Computed values

Q: What does PBEsol give for InMnGaCl6 [P312, #149] (spins alternating (0001) planes)?
A: The theoretical bandgap energy is 1.37 eV.

Q: What does HSE06 give for CoGe2F6 [P-1, #2]?
A: The theoretical bandgap energy is 4.92 eV.